Calculations on MnAl2Si (space group P42/mnm) with DFT-r2SCAN yield a bulk modulus B of 131 GPa.
With DFT-r2SCAN, we obtain for LuFe4B (space group P6/mmm) a bulk modulus B of 161 GPa.
Calculations on Dy4CrGa12 (space group Im-3m) with DFT-r2SCAN yield a bulk modulus B of 81 GPa.
With DFT-r2SCAN, we obtain for Zr6CoIn2 (space group P-62m) a bulk modulus B of 105 GPa.
With DFT-r2SCAN, we obtain for BaAu2As4 (space group Fddd) a bulk modulus B of 40 GPa.
With DFT-r2SCAN, we obtain for AcNi2 (space group Fd-3m) a bulk modulus B of 99 GPa.
With DFT-r2SCAN, we obtain for YAlSiO5 (space group Pbam) a bulk modulus B of 214 GPa.
Calculations on Hf2ZrAs (space group Cmcm) with DFT-r2SCAN yield a bulk modulus B of 131 GPa.